Calculated properties

We ran r2SCAN on Nb2Ru5SnB2 (space group P4/mbm) and found that its states at Fermi level with spin-orbit coupling is 0.32 per eV per atom.
We ran r2SCAN on Sr3Os2O9 (space group R-3m) and found that its sizes of spin moments (with spin-orbit coupling, Os) is 0.59 μB.